{"formula": "NbRuTaW", "sg": "F-43m", "case": "(110)-oriented surface, film thickness 9.0 Å", "xc": "WC", "work function φ [eV]": 4.3}
{"formula": "AgFeZr4", "sg": "P4/mcc", "case": "(101)-oriented surface, film thickness 8.4 Å", "xc": "TASK", "work function φ [eV]": 3.0}
{"formula": "GaIrMgTi", "sg": "F-43m", "case": "(110)-oriented surface, film thickness 6.6 Å", "xc": "GAM", "work function φ [eV]": 3.9}
{"formula": "C2Hf2NZr", "sg": "P3m1", "case": "(11-20)-oriented surface, film thickness 9.8 Å", "xc": "r2SCAN+SOC", "work function φ [eV]": 3.2}
{"formula": "PtPd5Ag4", "sg": "P4/mmm", "case": "(110) surface, 5.9 Å film", "xc": "PBEsol", "work function φ [eV]": 5.0}
{"formula": "Au3Ca2Pd2", "sg": "C2/m", "case": "(001)-oriented surface, film thickness 12.8 Å", "xc": "HSE06", "work function φ [eV]": 4.3}
{"formula": "AuCoSn4", "sg": "R-3m", "case": "(11-20)-oriented surface, film thickness 13.4 Å", "xc": "HSE06", "work function φ [eV]": 4.4}
{"formula": "AgAu2SrZn2", "sg": "P-3m1", "case": "(10-10)-oriented surface, film thickness 3.9 Å", "xc": "r2SCAN+SOC", "remark": "doubtful", "work function φ [eV]": 4.4}